{"compound": "SiH2Cl2 on mono-Br-terminated Si(100)-(2×1), both dimer atoms carrying one Br each", "system": "associative (non-dissociative) adsorption at 0.85 nm⁻²", "method": "HSE06-D3//r2SCAN+rVV10", "remark": "not checked against measurements", "adsorption energy, defined as E(adsorbate/surface) − E(surface) − E(free adsorbate) [eV]": -0.35}
{"compound": "rutile (titanium dioxide)", "system": "Ni dopant on a Ti site (Ni(Ti)), charge +2, spin 1, about Cs symmetry, nucleus: Ni with 6 O at 1.85 to 1.87 Å, part of the defect, 1.86 Å from the atom with the most spin", "method": "HSE06 hybrid DFT", "remark": "a lower, rearranged state exists; the ground state is unsure", "Voronoi spin population of the atom [electrons]": -0.043, "local s-channel spin population (PAW-sphere projection) [electrons]": -0.005, "l = 1 component of the spin population in the atom's PAW sphere [electrons]": -0.010, "d-orbital spin population in the atom's PAW sphere [electrons]": -0.033}
{"compound": "GaSb", "space_group": "F-43m", "system": "recoiling Sb atom, bonded to 4 Ga, 144-atom cell at 0 K, kicked along [0.32 -0.48 1], 26° from pointing at a bonded neighbour, on a line that passes 1.2 Å from the Ga atom 2.4 Å ahead, one trajectory after a recoil of 11.9 eV", "method": "r2SCAN meta-GGA", "remark": "not checked against measurements", "total formation energy of the relaxed residual defects [eV]": 4.07}
{"compound": "reaction of adsorbed Ta(CH3)2(NH2)Cl2 with adsorbed H to form adsorbed Ta(CH3)(NH2)Cl2 and CH4 on the N-terminated (10-11) surface of ε-TaN", "method": "harmonic transition-state theory on rev-vdW-DF2", "remark": "this method missed its lab check on barriers; a bond is so stretched that an adsorbate may be little more than its pieces; the barrier may be far too high, as the path may not begin at the reactant's lowest pose", "log10 of the forward reaction rate per site in s⁻¹ at unit coverages and 200 °C": -3.9, "log10 of the forward reaction rate per site in s⁻¹ at unit coverages and 300 °C": -0.9, "log10 of the forward reaction rate per site in s⁻¹ at unit coverages and 400 °C": 1.3}
{"compound": "InN", "space_group": "P63mc", "system": "wurtzite structure, in tension along [10-10], other stresses relaxed", "method": "r2SCAN meta-GGA", "minimum eigenvalue of the acoustic tensor at 16.2% tensile strain [GPa]": 13.3}
{"compound": "polar Pca2₁ HfO2 containing Gd on 6.25% of cation sites together with compensating O-site vacancies on 1.56% of O sites", "system": "ε_xx = ε_yy = -1% referred to the polar phase's (111) plane, this phase's own lowest-energy orientation, one SQS realization, Hf30Gd2O63", "method": "r2SCAN+rVV10", "remark": "not checked against measurements; 4f levels left out", "theoretical bandgap (counting any defect levels) [eV]": 3.77}
{"compound": "isolated Ta adatom on Ni(111) under 1.5% biaxial compressive strain", "method": "RPBE", "remark": "not checked against measurements", "E_d (hopping, easiest direction) [eV]": 0.090}
{"compound": "hafnon (hafnium silicate)", "system": "B-Si pair (B(Si)–Si(Hf)), charge -2, Cs symmetry, local vibrational mode: the 3rd highest of 3, in a phonon gap", "method": "RPBE at r2SCAN's lattice", "remark": "its lab check passed, but had no case like this", "harmonic vibrational frequency [1/cm]": 771}
{"compound": "As substituting for Si at the coincidence interface of tetragonal MoSi2(110) with Ru(0001)", "system": "substituting on the most compressed Si site, one solute atom per 1.24 nm², matched at 7:19 surface cells, rotated by 4.2°, Ru strained by 1.6% and 1.3%", "method": "r2SCAN meta-GGA", "remark": "not checked against measurements; an idealized interface, with no sites tried inside the Ru", "bulk-to-segregation-site energy difference for the solute, substitutional in bulk MoSi2 as reference (negative = exothermic segregation) [eV]": 0.04}
{"compound": "shorted parallel-plate capacitor made of (0001)-oriented WZ Al0.67Sc0.33N and (111)-oriented, titanium-terminated TiN electrodes", "system": "8 cation planes thick, ordered alloy with zigzag chains of the rarer cation, rock-salt TiN strained to fit the film, abrupt single-domain model, with Sc in place of all the outermost cations at its top interface, polarized away from the top interface", "method": "TASK on r2SCAN+rVV10 geometries", "remark": "the same calculation in HSE06 missed its lab check; the electrode is strained by up to 5.6%; carriers spilled into the film in r2SCAN+rVV10, so barriers and fields reflect a pinned band edge, not the interface", "φ_Bn at the interface where P points from the electrode into the film [eV]": -0.62, "E_C − E_F at the interface that the polarisation points towards [eV]": 2.18, "hole barrier Φ_h at the interface with negative bound polarization charge [eV]": 4.82, "hole barrier height for polarization directed toward the interface [eV]": 2.01}
{"compound": "wurtzite GaN", "space_group": "P63mc", "system": "Zn on Ga's site next to Zn on Ga's site, charge -1, spin 1/2, about Cs symmetry, nucleus: Ga with 4 N at 1.93 to 1.95 Å, 1.93 Å from the atom with the most spin", "method": "PBEsol on HSE06 geometries", "⁶⁹Ga nuclear quadrupole coupling eQV_zz/h [MHz]": -6.21, "Voronoi spin population of the atom [electrons]": 0.000}
{"compound": "AlBrCl2 adsorbate on D0₂₃-type ZrAl3(110), Al termination", "method": "r2SCAN+rVV10//rev-vdW-DF2", "remark": "the same calculation in rev-vdW-DF2 missed its lab check", "energy of adsorption (negative = exothermic) [eV]": -2.35, "ΔE_form (ref. Al(s), HBr(g), HCl(g), H2(g)) [eV]": -5.48}
{"compound": "the aqueous oxidation of the Ge-Si bond of GeH(SiH3)(OH)-SiH3 (a cluster model of SiGe) by H2O2 with HF", "system": "3 further explicit waters, etchant at 1 mol/L, its parts already together, multistep oxidation", "method": "r2SCAN-D4/SMD//B3LYP-D4", "remark": "this method missed its lab check", "ΔG(separated reactants → reactant complex) at 25 °C [kJ mol⁻¹]": 15.0, "free energy of TS1 with respect to the isolated reactants at 25 °C (Si–F formation with 2 H transfers) [kJ mol⁻¹]": 60.2, "ΔG(INT) vs. separated reactants (bond intact, 25 °C) [kJ mol⁻¹]": 28.2, "Gibbs energy of the second transition state relative to the separated reactants (Ge-O forms, Si-O forms, Ge-Si breaks, O-O breaks and 2 H transfers, 25 °C) [kJ/mol]": 46.5, "product-complex free energy at 25 °C, referenced to the free reactants [kJ mol⁻¹]": -432.6}
{"compound": "bixbyite indium oxide", "space_group": "Ia-3", "system": "vanadium dopant on an In site, charge 0, spin 1, on the In site with 6 O at a mean 2.19 Å, about C2 symmetry, nucleus: In with 6 O at 2.18 to 2.22 Å, 3.8 Å from the atom with the most spin, mean of 2 alike", "method": "PBEsol on HSE06 geometries", "¹¹⁵In nuclear quadrupole coupling constant [MHz]": 146, "Voronoi spin population of the atom [electrons]": 0.004}
{"compound": "aqueous Si-N scission of Si(NH2)(OH)2-NH2 (SiN cluster model) by 2 HF", "system": "3 more waters included explicitly, 1 mol dm⁻³ etchant with its components already associated, proceeds associatively", "method": "r2SCAN-D4/SMD//B3LYP-D4", "remark": "this method missed its lab check", "ΔG(separated reactants → reactant complex) at 25 °C [kJ mol⁻¹]": -18.7, "ΔG‡(TS1) vs. separated reactants (Si–F formation, 25 °C) [kJ mol⁻¹]": -3.3, "ΔG of the first intermediate (adduct) vs. separated reactants at 25 °C [kJ mol⁻¹]": -55.3, "ΔG‡ of TS2 (2 H transfers) measured from the separated reactants at 25 °C [kJ mol⁻¹]": -55.5, "relative Gibbs energy of the adduct INT2 (25 °C, separated reactants as zero) [kJ mol⁻¹]": -92.8, "free energy of the Si–F bond-forming transition state TS3 relative to the isolated reactants at 25 °C [kJ mol⁻¹]": -53.2}
{"compound": "alpha-alumina", "space_group": "R-3c", "system": "Mo dopant on an Al site (Mo(Al)), charge -1, spin 1, about C3 symmetry, nucleus: Al with 6 O at 1.85 to 2.00 Å, 3.57 Å from the atom with the most spin, mean of 3 alike", "method": "HSE06 hybrid DFT", "²⁷Al quadrupolar coupling constant [MHz]": -5.75, "asymmetry of the EFG tensor": 0.34, "Voronoi spin population of the atom [electrons]": 0.003, "local s-channel spin population (PAW-sphere projection) [electrons]": 0.001, "l = 1 component of the spin population in the atom's PAW sphere [electrons]": 0.001, "d-orbital spin population in the atom's PAW sphere [electrons]": 0.001}
{"compound": "ZnO (wurtzite), Al content 4.17% of cation sites, compensating cation vacancies 2.08% of cation sites", "system": "zero stress, single Zn45Al2O48 SQS, homogeneous polarization switching via the nonpolar h-BN-like phase", "method": "HSE06 on r2SCAN+rVV10 geometries", "remark": "not checked against measurements", "energy barrier for polarization reversal [meV per formula unit]": 115.6}
{"compound": "Ru(0001) with a (2×2) O adlayer at quarter-monolayer coverage in hcp hollows", "system": "band of the rock of CH3 bonded to N (mixed with the antisymmetric deformation of CH3 bonded to N; the higher in wavenumber of 2 such; 4 modes per cell) at the reacting site after the step Ti(NMe2)4 → Ti(NMe2)3* + NMe2*, cell area 1.0 nm²", "method": "DFT (PBEsol)", "remark": "such values missed their lab check in r2SCAN+rVV10; the product may have lower forms", "harmonic freq. (intensity-weighted avg.) [1/cm]": 1212}
{"compound": "N-site O at the Σ5 (310)[001] symmetric tilt grain boundary of cubic rock-salt TiN", "system": "one solute per 0.57 nm² of boundary area", "method": "RPBE", "remark": "not checked against measurements", "Δ(2γ_int) per solute atom in the Rice-Wang model, solute at its most stable site on either fracture surface (negative = embrittling) [eV]": -0.15}
{"compound": "zinc-blende boron nitride", "system": "boron-vacancy-assisted migration of boron-site zinc, path: the lowest for long-range travel, charge -4", "method": "HSE06 hybrid DFT", "remark": "the pair may not be bound; not checked against measurements", "lowest principal value of the elastic dipole difference, saddle point minus orientation-averaged ground state (positive = expansive) [eV]": -8.9, "middle eigenvalue of ΔP = P_saddle − ⟨P_ground state⟩, with ⟨ ⟩ the average over orientations (positive for lattice expansion) [eV]": -2.7, "ΔP_max, largest principal elastic dipole of the transition state after subtracting the orientation-averaged ground-state dipole (positive for dilatation of the crystal) [eV]": 15.5}
{"compound": "Mg solute atom at the [001] symmetric tilt Σ5 (310) grain boundary in face-centred cubic Ir", "system": "one solute per 0.94 nm² of boundary area", "method": "r2SCAN meta-GGA", "remark": "not checked against measurements", "segregation energy to the free surface, referenced to a substitutional solute in bulk Ir, without solute migration to another surface site after cleavage (negative favours segregation) [eV]": -0.72}
{"compound": "amorphous GaZnO_x (Ga/Zn = 1/2)", "system": "O atom (bonded to 1 Ga and 3 Zn; 2.89 Å from the defect) at interstitial H (charge +1; as a hydroxyl; nearest metals Ga at 2.5 Å, Zn at 2.6 Å, Zn at 2.7 Å, Ga at 2.8 Å and Zn at 3.0 Å)", "method": "r2SCAN meta-GGA", "remark": "not checked against measurements; a learned potential made the glass; includes a lasting rearrangement of the glass; without the cell's charged background, about 0.2 eV higher per unit of positive charge; with the core hole its sign may differ", "O 1s binding energy shift in the initial-state approximation, relative to the O mean in the pristine film [eV]": 0.41, "initial-state O 1s core-level binding energy shift relative to the same atom in the defect-free structure [eV]": 0.14}
{"compound": "sinoite (disilicon dinitride oxide)", "system": "Al-O pair (Al(Si)–O(N)), charge +1, spin 1/2, about C1 symmetry, nucleus: Si with 1 O at 1.61 Å and 3 N at 1.70 to 1.78 Å, 1.78 Å from the atom with the most spin", "method": "HSE06 hybrid DFT", "Voronoi spin population of the atom [electrons]": -0.004, "local s-channel spin population (PAW-sphere projection) [electrons]": -0.003, "l = 1 component of the spin population in the atom's PAW sphere [electrons]": -0.008, "d-orbital spin population in the atom's PAW sphere [electrons]": 0.002}
{"compound": "amorphous oxide with a metal composition of In:Ga:Zn = 4:1:1", "system": "O atom (bonded to 2 In and 1 Ga; 3.51 Å from the defect) at interstitial H (charge -1; as a hydroxyl; nearest metals Zn at 2.4 Å, In at 2.6 Å, In at 2.7 Å, In at 3.0 Å and In at 3.3 Å)", "method": "LAK on r2SCAN geometries", "remark": "such values missed their lab check; a learned potential made the glass; metals trap two of the electrons, and in HSE06 such forms are almost never as stable as charge +1; includes a lasting rearrangement of the glass", "nuclear quadrupole coupling constant C_Q of ¹⁷O [MHz]": 4.48}
{"compound": "amorphous In-Ga-Zn oxide (In:Ga:Zn = 10:1:1)", "system": "O atom (bonded to 3 In at 2.02 to 2.19 Å), defect-free, quenched sample 5", "method": "LAK on r2SCAN geometries", "remark": "such values missed their lab check; a learned potential made the glass", "nuclear quadrupole coupling constant C_Q of ¹⁷O [MHz]": 4.45}
{"compound": "the reactant complex of the gas-phase ligand exchange HfH2(CH3O)2 + AlH3 → HfH3(CH3O) + AlH2(CH3O)", "system": "singlet", "method": "ωB97X-D3(BJ)", "entropy minus the summed entropies of the isolated reactants, all at 1 bar and 298 K [J/(mol K)]": -153.6, "length of the extra hafnium-aluminum bond connecting the two reaction partners [Å]": 2.92, "Mayer bond order for the additional inter-reactant Hf-Al bond": 0.38, "length of the extra hydrogen-aluminum bond connecting the two reaction partners [Å]": 1.70, "Mayer bond order for the additional inter-reactant H-Al bond": 0.51, "sum of Hirshfeld atomic charges Σq over the fragment from reactant 1 [e]": 0.09}
{"compound": "clean Pd(111) surface", "system": "O atom (bonded to H and C, and to Pd of the surface) of intact adsorbed MeOH, surface coverage 0.95 nm⁻²", "method": "r2SCAN on r2SCAN+rVV10 geometries", "ground-state partial charge on O from Bader analysis [e]": -1.14, "Bader charge on core-ionised O, counting the hole's positive charge [e]": -0.81, "gain in QTAIM electron population of the adsorbate due to the core hole (exaggerates the charge transfer)": 0.38}
{"compound": "interstitial In in amorphous Ga2O3", "system": "Fermi level in the centre of the gap", "method": "PBEsol on r2SCAN geometries", "remark": "not checked against measurements; a learned potential made the glass", "preferred charge state [e]": 3}
{"compound": "H interstitial near the amorphous Al2O3/bixbyite In2O3(001) interface", "system": "2.1 Å inside c-In2O3 (bixbyite) from interface #1, 1 O neighbours at charge +1, 1 In neighbours at charge -1", "method": "HISS", "remark": "one site in one model; not converged with the cell's size; its depth differs with its charge; the same calculation in HSE06 missed its lab check", "Hubbard U of the defect level, U_eff, with q = 0 as the middle charge state [eV]": -3.41}
{"compound": "bare Au(111)", "system": "ordered monolayer of the phosphonic acid C7H9O3P (R-PO(OH)2 → RPO3H* + ½ H2, R = benzyl), 3.43 molecules per nm², 1 per cell", "method": "optB88-vdW on rev-vdW-DF2 geometries", "remark": "this kind of calculation missed its lab check; such changes were mostly too negative; noisy by about 0.05 eV; without the herringbone reconstruction", "work function shift ΔΦ on coating [eV]": -0.77}
{"compound": "Ga–P bond cleavage in Ga(OH)2(H2O)-PH2 (a cluster model of GaP) by H3PO4 in aqueous solution", "system": "extra explicit waters: 4, etchant: 1 M, path: new group binds to the metal first", "method": "ωB97M-V/C-PCM//B3LYP-D4", "remark": "this method missed its lab check; includes the metal's uptake of water; the metal may hold too few waters", "ΔG(separated reactants → reactant complex) at 25 °C [kJ mol⁻¹]": -28.4, "ΔG‡(TS1) vs. separated reactants (Ga–O formation, 25 °C) [kJ mol⁻¹]": -0.5, "Gibbs free energy of the first intermediate (bond intact, new non-water ligand on the metal) relative to the separated reactants at 25 °C [kJ mol⁻¹]": -43.9, "ΔG(separated reactants → TS2) at 25 °C (H transfer) [kJ mol⁻¹]": 25.9, "free energy of intermediate 2, with the bond unbroken and a new non-aqua ligand on the metal centre, relative to the isolated reactants at 25 °C [kJ mol⁻¹]": -2.4, "product-complex free energy at 25 °C, referenced to the free reactants [kJ mol⁻¹]": -36.9}
{"compound": "amorphous oxide with a metal composition of In:Ga:Zn = 5:1:6", "system": "In atom (bonded to 6 O; 2.69 Å from the defect) at interstitial H (charge -1; as a hydroxyl; nearest metals Zn at 2.6 Å, In at 2.7 Å, Ga at 2.8 Å, In at 2.9 Å and In at 2.9 Å)", "method": "HSE06 on r2SCAN geometries", "remark": "such values missed their lab check, which had only other elements; a learned potential made the glass; it may ionize in a larger cell; metals trap two of the electrons, and in HSE06 such forms are almost never as stable as charge +1", "¹¹⁵In nuclear quadrupole coupling constant (C_Q) [MHz]": -121}